r2SCAN meta-GGA gives a substitutional P impurity at the O site (PO) in rocksalt magnesia (q = -1) a separation between the phosphorus atom and each of its 6 nearest magnesium atoms of 2.26 Å and a harmonic phosphorus–magnesium stretch constant for the 6 closest magnesium atoms of 10.2 eV/Å².